Relaxed structures from a DFT study of Ge on As's site at the B core of the 30° Shockley partial in BAs (F-43m)

They can include metastable forms and reference structures, such as a clean host or a free molecule. Learned potentials proposed many of the starting structures, and made any amorphous part.

The defect in the dipole's cell (As287B288Ge, charge -1), relaxed in r2SCAN:
576
Lattice="18.0959 -16.6167 0.8433 17.1672 16.6167 -0.6945 0 0 13.5337" pbc="T T T"
As 10.554 7.951 -0.266
B 12.529 8.637 -0.168
B 24.258 8.637 -0.211
B 14.579 3.106 -0.056
As 14.528 5.178 -0.113
As 20.399 5.176 -0.093
B 16.484 5.865 -0.091
B 22.338 5.874 -0.137
As 16.465 7.937 -0.104
As 22.318 7.935 -0.147
B 18.421 8.624 -0.099
As 12.545 10.721 -0.147
As 18.425 10.695 -0.076
B 14.523 11.399 -0.085
B 20.377 11.382 -0.095
As 18.511 2.412 -0.02
B 20.446 3.108 -0.046
As 14.57 13.475 -0.017
As 20.402 13.454 -0.04
B 16.546 14.168 0.008
As 16.664 -0.352 0.088
B 12.799 0.333 0.077
B 18.594 0.34 0.068
B 22.662 -2.402 0.229
As 10.906 -0.386 0.152
B 10.939 -2.471 0.256
As 24.711 -5.849 0.381
B 9.051 -5.302 0.402
As 9.053 -3.282 0.397
As 26.681 -3.016 0.432
As 7.09 -5.938 0.499
B 26.688 -5.128 0.466
B 5.176 -2.474 0.608
As 5.226 -0.371 0.742
B 28.704 -2.368 0.774
B 3.343 0.353 0.828
As 34.774 -0.355 0.971
B 32.859 0.352 1.018
As 3.545 2.436 1.008
B 5.551 3.113 1.083
As 28.853 -0.287 1.157
As 5.594 5.192 1.157
B 29.111 3.192 1.294
As 29.14 5.235 1.323
B 7.58 5.858 1.32
B 25.251 5.91 1.443
B 9.567 8.664 1.39
As 9.648 2.366 1.499
As 27.184 2.513 1.487
As 11.565 5.171 1.496
As 23.322 5.188 1.541
As 13.517 7.946 1.541
As 25.239 7.957 1.451
As 21.439 2.418 1.645
B 11.608 3.092 1.565
B 23.365 3.123 1.582
As 17.471 5.174 1.61
B 13.53 5.867 1.559
B 19.418 5.864 1.599
As 19.396 7.931 1.588
B 15.483 8.63 1.583
B 21.343 8.62 1.557
As 15.494 10.706 1.609
As 21.341 10.682 1.576
B 17.458 11.393 1.626
As 8.094 -0.563 1.748
Ge 25.397 -0.295 1.746
B 21.539 0.347 1.728
As 15.576 2.412 1.662
B 17.521 3.103 1.66
As 17.498 13.467 1.688
B 19.456 14.162 1.678
B 17.748 -13.474 1.845
As 13.748 -0.361 1.804
As 19.606 -0.347 1.761
B 9.904 0.314 1.81
B 15.678 0.341 1.771
As 15.789 -14.173 1.854
As 17.796 -11.402 1.907
B 19.758 -10.712 1.924
As 19.777 -8.637 1.949
B 15.865 -7.943 1.946
As 15.851 -5.876 1.934
B 17.797 -5.183 1.923
As 17.755 -3.112 1.873
B 13.839 -2.432 1.886
B 19.699 -2.419 1.87
B 13.913 -10.695 1.958
As 13.92 -8.635 1.976
B 21.74 -7.95 1.992
As 21.737 -5.872 1.974
B 11.945 -5.211 1.991
B 23.694 -5.17 2.036
As 11.914 -3.144 1.95
As 23.684 -3.09 1.968
B 25.627 -2.357 2.029
As 25.695 -8.658 2.14
B 10.022 -7.981 2.078
As 10.015 -5.932 2.085
B 8.069 -2.569 2.08
As 27.677 -5.851 2.208
B 6.118 -5.254 2.214
B 27.171 0.579 2.173
As 6.129 -3.202 2.251
B 29.664 -5.19 2.377
As 29.703 -3.108 2.449
B 6.347 0.317 2.411
B 31.71 -2.44 2.527
As 2.384 -0.36 2.502
B 0.466 0.35 2.551
As 31.909 -0.355 2.697
B 30.032 0.344 2.774
As 6.555 2.387 2.768
As 30.076 2.45 2.925
B 28.166 5.921 3.035
B 8.577 3.03 3.094
B 26.204 3.281 3.137
As 8.578 5.14 3.058
As 26.206 5.284 3.131
As 10.554 7.953 3.118
B 10.555 5.854 3.151
B 22.344 5.873 3.244
As 22.321 7.934 3.236
B 12.529 8.639 3.218
B 24.266 8.626 3.172
As 12.542 10.725 3.24
As 12.62 2.402 3.306
As 24.323 2.446 3.282
B 14.574 3.103 3.329
B 20.453 3.106 3.335
As 14.525 5.176 3.271
As 20.404 5.175 3.29
B 16.482 5.864 3.292
As 16.465 7.937 3.279
B 18.421 8.625 3.283
As 18.428 10.697 3.306
B 14.52 11.4 3.304
B 20.383 11.385 3.286
As 20.416 13.458 3.339
B 18.615 0.342 3.445
B 24.356 0.369 3.391
As 18.517 2.413 3.362
As 14.564 13.476 3.374
B 16.539 14.168 3.398
As 18.701 -14.176 3.525
B 20.677 -13.476 3.55
As 16.682 -0.351 3.467
As 22.483 -0.329 3.465
B 12.741 0.333 3.482
B 14.844 -13.465 3.574
As 14.878 -11.396 3.628
As 20.731 -11.403 3.617
B 16.828 -10.706 3.609
As 16.841 -8.635 3.633
B 18.795 -7.945 3.637
As 18.785 -5.873 3.624
B 14.869 -5.189 3.626
B 20.738 -5.183 3.645
As 14.828 -3.121 3.58
As 20.7 -3.109 3.588
B 10.926 -2.459 3.644
B 16.763 -2.422 3.552
B 22.646 -2.402 3.607
As 10.809 -0.393 3.557
B 22.708 -10.722 3.679
As 11.003 -8.652 3.745
As 22.732 -8.638 3.7
B 12.943 -7.95 3.68
As 12.931 -5.889 3.671
B 24.706 -7.949 3.797
As 24.713 -5.853 3.761
B 9.027 -5.239 3.791
As 9.014 -3.172 3.79
As 26.698 -3.038 3.79
As 7.088 -5.934 3.883
B 26.693 -5.138 3.858
B 5.205 -2.478 3.989
B 27.235 0.571 3.986
B 28.731 -2.395 4.137
As 5.341 -0.391 4.1
B 3.414 0.343 4.182
As 34.751 -0.355 4.382
As 28.985 -0.32 4.414
B 32.831 0.351 4.432
As 3.558 2.43 4.382
B 5.557 3.106 4.455
As 5.598 5.189 4.535
B 29.132 3.192 4.644
As 27.212 2.511 4.716
As 29.144 5.236 4.695
B 7.583 5.855 4.702
B 9.567 8.661 4.778
As 9.622 2.356 4.889
B 11.596 3.082 4.95
As 11.559 5.165 4.881
As 23.317 5.196 4.935
B 13.527 5.862 4.942
B 25.249 5.915 4.855
As 13.516 7.942 4.923
As 25.238 7.96 4.854
B 21.342 8.619 4.94
As 25.516 -0.276 5.001
As 15.579 2.412 5.042
As 21.432 2.419 5.038
B 17.522 3.104 5.041
B 23.355 3.134 4.971
As 17.472 5.174 4.992
B 19.418 5.863 4.981
As 19.396 7.93 4.97
B 15.483 8.627 4.966
As 15.496 10.703 4.991
As 21.338 10.68 4.961
B 17.461 11.391 5.008
B 15.688 0.341 5.14
B 21.505 0.345 5.137
As 17.504 13.465 5.068
B 19.464 14.162 5.057
As 15.783 -14.174 5.245
B 17.744 -13.473 5.235
As 13.765 -0.361 5.167
As 19.586 -0.348 5.167
B 9.796 0.301 5.247
As 17.794 -11.401 5.292
B 13.916 -10.695 5.338
B 19.757 -10.709 5.309
As 19.778 -8.634 5.333
B 15.865 -7.943 5.33
As 15.85 -5.876 5.319
B 17.795 -5.184 5.307
As 11.918 -3.145 5.326
As 17.752 -3.114 5.259
As 23.683 -3.078 5.34
B 13.842 -2.432 5.264
B 19.694 -2.42 5.256
As 13.92 -8.635 5.36
B 21.744 -7.945 5.376
As 10.017 -5.934 5.449
As 21.742 -5.864 5.356
B 11.947 -5.211 5.369
B 23.708 -5.163 5.416
B 25.647 -2.341 5.378
As 25.695 -8.66 5.523
B 10.022 -7.982 5.451
B 8.043 -2.562 5.547
As 27.675 -5.855 5.596
B 6.113 -5.26 5.602
As 6.115 -3.211 5.651
B 29.658 -5.187 5.767
As 29.692 -3.101 5.844
B 31.691 -2.434 5.919
As 8.034 -0.559 5.911
As 2.416 -0.361 5.864
B 6.233 0.335 5.852
B 0.499 0.35 5.916
As 31.807 -0.342 6.11
B 29.857 0.38 6.196
As 6.529 2.398 6.162
As 30.029 2.463 6.316
As 8.573 5.141 6.444
B 28.172 5.909 6.417
B 8.567 3.035 6.481
B 26.269 3.117 6.509
As 26.24 5.198 6.508
B 10.553 5.852 6.536
As 10.554 7.949 6.502
As 24.348 2.438 6.65
B 22.336 5.878 6.63
As 22.317 7.937 6.621
B 12.53 8.636 6.599
B 24.257 8.637 6.556
As 12.546 10.72 6.62
B 24.52 0.375 6.734
As 12.63 2.403 6.685
As 18.509 2.413 6.747
B 14.579 3.105 6.71
B 20.444 3.108 6.719
As 14.528 5.177 6.654
As 20.398 5.177 6.674
B 16.484 5.865 6.676
As 16.465 7.937 6.663
B 18.421 8.624 6.667
As 18.425 10.695 6.691
B 14.524 11.398 6.683
B 20.377 11.383 6.671
As 20.402 13.454 6.727
As 22.56 -0.336 6.817
B 12.799 0.333 6.844
B 18.588 0.34 6.835
As 14.571 13.474 6.75
B 16.547 14.167 6.775
As 18.712 -14.176 6.904
B 20.685 -13.478 6.928
B 16.757 -2.423 6.937
As 10.905 -0.386 6.919
As 16.661 -0.352 6.856
B 14.823 -13.472 6.962
As 14.87 -11.4 7.013
As 20.735 -11.404 6.997
B 16.824 -10.709 6.994
As 16.84 -8.636 7.017
B 18.795 -7.945 7.021
As 18.786 -5.872 7.007
B 14.864 -5.19 7.01
B 20.742 -5.181 7.028
As 14.822 -3.121 6.964
As 20.703 -3.106 6.969
B 10.939 -2.471 7.023
B 22.657 -2.406 6.989
B 22.712 -10.725 7.061
As 10.997 -8.652 7.128
As 22.734 -8.639 7.083
B 12.94 -7.954 7.064
As 12.925 -5.89 7.055
As 24.711 -5.851 7.146
B 24.707 -7.95 7.18
B 9.051 -5.302 7.168
B 26.684 -5.129 7.238
As 9.053 -3.282 7.164
As 26.686 -3.015 7.184
As 7.09 -5.937 7.266
B 5.176 -2.474 7.375
B 28.708 -2.375 7.541
As 5.227 -0.372 7.509
B 3.345 0.353 7.595
As 34.775 -0.355 7.739
B 32.858 0.352 7.785
As 3.546 2.436 7.774
B 5.551 3.113 7.85
As 28.854 -0.295 7.921
As 5.594 5.192 7.924
B 29.113 3.183 8.061
As 29.137 5.231 8.089
B 7.58 5.857 8.087
B 25.251 5.912 8.21
As 25.238 7.959 8.218
B 9.567 8.662 8.157
As 9.649 2.365 8.266
As 27.179 2.521 8.252
B 11.609 3.091 8.331
B 23.362 3.126 8.347
As 11.565 5.17 8.263
As 23.321 5.192 8.307
B 13.53 5.866 8.326
As 13.517 7.945 8.308
B 21.342 8.622 8.325
As 21.341 10.684 8.343
As 15.575 2.412 8.429
As 21.436 2.419 8.412
B 17.52 3.104 8.426
As 17.47 5.174 8.377
B 19.417 5.864 8.366
As 19.396 7.932 8.355
B 15.484 8.63 8.35
As 15.494 10.705 8.376
B 17.458 11.393 8.393
B 19.457 14.162 8.445
As 8.094 -0.563 8.515
As 19.6 -0.348 8.527
As 25.395 -0.294 8.515
B 15.675 0.341 8.538
B 21.533 0.347 8.494
As 17.498 13.467 8.455
As 15.791 -14.173 8.621
B 17.749 -13.473 8.612
As 17.753 -3.113 8.64
B 19.697 -2.42 8.637
As 13.746 -0.361 8.571
B 9.904 0.313 8.577
As 17.796 -11.401 8.673
B 13.912 -10.699 8.725
B 19.759 -10.711 8.691
As 13.918 -8.637 8.743
As 19.778 -8.636 8.716
B 15.864 -7.944 8.713
As 15.85 -5.877 8.701
As 21.738 -5.869 8.741
B 17.796 -5.184 8.689
As 11.914 -3.144 8.717
As 23.668 -3.09 8.732
B 13.838 -2.433 8.653
B 10.022 -7.981 8.845
B 21.743 -7.948 8.759
B 11.945 -5.211 8.758
B 23.701 -5.171 8.803
B 8.069 -2.569 8.846
B 25.623 -2.357 8.789
As 25.695 -8.659 8.907
As 10.015 -5.932 8.852
B 27.166 0.569 8.94
As 27.678 -5.853 8.975
B 6.118 -5.254 8.981
As 6.129 -3.202 9.018
B 29.665 -5.192 9.144
As 29.704 -3.111 9.218
B 6.347 0.317 9.179
B 31.71 -2.44 9.294
As 2.385 -0.36 9.269
B 0.468 0.35 9.317
As 31.904 -0.354 9.463
B 30.025 0.347 9.544
As 6.555 2.387 9.535
As 30.078 2.452 9.695
As 8.578 5.14 9.825
B 28.167 5.921 9.803
B 8.578 3.03 9.861
B 26.207 3.284 9.906
As 26.206 5.288 9.899
B 10.555 5.853 9.918
As 10.554 7.951 9.884
B 24.265 8.627 9.939
As 24.324 2.456 10.045
As 14.525 5.176 10.038
B 22.343 5.875 10.011
As 16.465 7.937 10.046
As 22.32 7.936 10.002
B 12.529 8.638 9.984
As 12.543 10.724 10.007
As 12.62 2.402 10.073
As 18.516 2.413 10.129
B 14.574 3.103 10.096
B 20.452 3.106 10.103
As 20.403 5.175 10.056
B 16.482 5.864 10.06
B 18.421 8.625 10.051
As 18.428 10.697 10.073
B 14.52 11.4 10.07
B 20.382 11.386 10.054
As 14.564 13.476 10.141
As 20.416 13.458 10.107
As 16.68 -0.351 10.233
As 22.476 -0.336 10.226
B 12.74 0.332 10.249
B 18.612 0.341 10.212
B 24.363 0.363 10.151
B 16.539 14.168 10.164
As 18.701 -14.175 10.292
B 14.847 -13.465 10.341
B 20.677 -13.476 10.317
As 14.828 -3.121 10.347
B 16.762 -2.423 10.32
As 10.809 -0.393 10.324
As 14.878 -11.397 10.396
As 20.732 -11.403 10.384
B 16.828 -10.706 10.376
B 22.709 -10.722 10.446
As 16.841 -8.635 10.4
B 12.943 -7.951 10.447
B 18.795 -7.945 10.404
As 12.93 -5.89 10.438
As 18.784 -5.873 10.391
B 14.868 -5.19 10.393
B 20.738 -5.184 10.413
As 20.696 -3.111 10.356
B 10.926 -2.459 10.411
B 22.643 -2.406 10.379
As 11.003 -8.652 10.512
As 22.733 -8.637 10.468
As 24.713 -5.852 10.53
B 24.707 -7.949 10.564
As 7.088 -5.934 10.65
B 9.027 -5.238 10.558
B 26.691 -5.136 10.62
As 9.014 -3.172 10.557
As 26.7 -3.029 10.569
B 5.205 -2.478 10.756
B 27.222 0.562 10.765
B 28.735 -2.391 10.904
As 5.341 -0.391 10.867
B 3.414 0.343 10.949
As 34.75 -0.355 11.147
As 3.558 2.43 11.149
As 28.983 -0.317 11.186
B 32.83 0.351 11.198
B 5.557 3.107 11.222
As 5.598 5.189 11.302
B 29.132 3.191 11.413
As 27.21 2.511 11.486
As 29.143 5.236 11.464
B 7.582 5.856 11.468
B 9.568 8.662 11.541
As 11.559 5.165 11.648
B 25.249 5.914 11.623
As 25.238 7.96 11.621
As 9.622 2.356 11.656
B 11.596 3.083 11.717
B 23.356 3.133 11.742
As 23.318 5.195 11.698
B 13.527 5.863 11.709
B 19.419 5.863 11.748
As 13.516 7.942 11.691
As 19.396 7.93 11.737
B 15.483 8.628 11.733
B 21.342 8.618 11.707
As 21.338 10.68 11.728
As 25.514 -0.272 11.776
As 15.58 2.412 11.809
As 21.432 2.419 11.805
B 17.523 3.104 11.808
As 17.472 5.174 11.759
As 15.496 10.703 11.758
B 17.46 11.392 11.775
As 17.503 13.466 11.834
B 19.463 14.162 11.823
As 13.765 -0.36 11.935
As 19.588 -0.348 11.929
B 15.688 0.341 11.907
B 21.509 0.345 11.907
As 15.784 -14.173 12.013
B 17.744 -13.473 12.001
As 17.752 -3.114 12.026
B 13.842 -2.432 12.031
B 19.695 -2.42 12.025
B 9.796 0.301 12.014
As 17.794 -11.4 12.059
B 13.916 -10.695 12.105
B 19.757 -10.709 12.076
As 13.92 -8.635 12.127
As 19.779 -8.633 12.101
B 15.865 -7.943 12.096
B 21.744 -7.944 12.143
As 15.85 -5.876 12.086
As 21.742 -5.864 12.125
B 11.947 -5.211 12.135
B 17.795 -5.184 12.074
As 11.918 -3.144 12.093
As 23.683 -3.076 12.113
B 10.022 -7.982 12.218
As 10.017 -5.934 12.216
B 23.708 -5.162 12.185
B 25.648 -2.339 12.155
As 25.695 -8.66 12.29
B 8.043 -2.563 12.314
As 27.675 -5.855 12.361
B 6.112 -5.26 12.369
As 6.115 -3.211 12.418
B 29.658 -5.186 12.533
As 29.69 -3.1 12.616
As 2.415 -0.361 12.63
B 6.233 0.335 12.619
B 31.689 -2.433 12.685
As 8.034 -0.559 12.678
B 0.498 0.35 12.682
As 31.807 -0.34 12.875
As 6.528 2.398 12.93
B 29.859 0.382 12.97
As 30.03 2.466 13.086
B 8.567 3.035 13.248
As 8.573 5.142 13.211
B 28.172 5.91 13.185
B 26.267 3.114 13.282
As 26.241 5.195 13.275
B 10.553 5.854 13.302
As 24.347 2.43 13.415
B 24.52 0.381 13.506
As 12.63 2.403 13.452
As 22.571 -0.33 13.582
As 18.711 -14.176 13.671
B 14.824 -13.47 13.728
B 20.685 -13.478 13.695
As 14.823 -3.12 13.731
As 20.708 -3.104 13.738
B 16.758 -2.423 13.705
As 14.87 -11.399 13.781
As 20.735 -11.404 13.764
B 16.824 -10.708 13.761
B 22.711 -10.725 13.827
As 16.84 -8.636 13.783
As 22.733 -8.639 13.85
B 12.94 -7.953 13.831
B 18.795 -7.945 13.788
As 12.925 -5.89 13.822
As 18.787 -5.871 13.774
B 14.864 -5.189 13.777
B 20.742 -5.18 13.796
As 10.997 -8.652 13.895
B 24.707 -7.948 13.946
